First-principles data

α-cristobalite SiO2(101) with a trimethylsiloxy grafting density of 2.4 nm⁻² and 2.4 OH groups per nm², gain peak (mostly the antisymmetric C-H stretch of CH3 bonded to Si) in the infrared difference spectrum (after less before, reacting groups only, field normal to the surface, 20 cm-1 line width) of the step O-H* + SiMe3(NMe2) → O-SiMe3* + HNMe2, 1.6 nm² supercell by r2SCAN+rVV10 (remark: not checked against measurements; one of several forms of this termination; the product may have lower forms) => infrared intensity gained (per cell, as that of one line of the same height) 4.8 km/mol
bare ruthenium (0001) substrate, gain peak (mostly the symmetric C-H stretch of CH3 bonded to Pt) in the infrared difference spectrum (after less before, reacting groups only, field normal to the surface, 20 cm-1 line width) of the step Pt(MeCp)Me3 → C9H15Pt* + H* (Pt(MeCp)Me3 dissociates at a C-H bond of the ring's methyl), 1.0 nm² supercell by r2SCAN+rVV10 (remark: not checked against measurements; the product may have lower forms) => infrared intensity gained (per cell, as that of one line of the same height) 22 km/mol